BLa₃N₂O₃ [#62], evaluated at temperature T = 300 K by DFT-r2SCAN -> Λ_median of heat-carrying phonons 15 nm, median speed of heat-carrying phonons 2.5 km s⁻¹, median phonon lifetime (heat-carrying modes) 5.5 ps
cubic barium stannate, evaluated at temperature T = 600 K by DFT-r2SCAN -> Λ_median of heat-carrying phonons 6.6 nm, median speed of heat-carrying phonons 3.3 km s⁻¹, median phonon lifetime (heat-carrying modes) 2.9 ps